DFT results

1. Pd2SbTe2 (C2/m): DFT-r2SCAN unscreened intraband plasma energy 5.71 eV, minimum Drude plasma frequency over polarization directions 4.05 eV, ħω of the lowest plasmon 16.71 eV, LSPR quality factor −ε′/ε″ (λ = 633 nm) 0.63, opaque-surface solar absorptance α_sol 31 %, visible light transmittance of a 10 nm film 23 %
2. FeRh5Zn4 (P4/mmm): DFT-r2SCAN unscreened intraband plasma energy 5.84 eV, minimum Drude plasma frequency over polarization directions 4.39 eV, ħω of the lowest plasmon 19.17 eV, LSPR quality factor −ε′/ε″ (λ = 633 nm) 0.00, opaque-surface solar absorptance α_sol 38 %, visible light transmittance of a 10 nm film 24 %
3. Au6Ba2GeSb (C2/m): DFT-r2SCAN unscreened intraband plasma energy 4.31 eV, minimum Drude plasma frequency over polarization directions 3.02 eV, ħω of the lowest plasmon 9.48 eV, LSPR quality factor −ε′/ε″ (λ = 633 nm) 0.55, opaque-surface solar absorptance α_sol 37 %, visible light transmittance of a 10 nm film 36 %
4. calcium tungsten boride CaWB4 (P6/mmm): DFT-r2SCAN unscreened intraband plasma energy 4.84 eV, minimum Drude plasma frequency over polarization directions 2.72 eV, ħω of the lowest plasmon 20.28 eV, LSPR quality factor −ε′/ε″ (λ = 633 nm) 0.07, opaque-surface solar absorptance α_sol 45 %, visible light transmittance of a 10 nm film 36 %